HSE06 run on sodium manganese oxide (Na5MnO5) in C2/c, no spin finished: calculated smallest direct gap = 1.636 eV